First-principles data

At the r²SCAN + SOC level, TaFe9Al2 [P4/mmm, no. 123] shows a MCA constant of 0.36 MJ/m³, a magnetocrystalline energy of 0.037 meV per magnetic atom, an anisotropy field of 0.58 T, a magnetic hardness parameter √(K/(μ₀M_s²)) of 0.44 and a BH_max limit of 443 kJ/m³.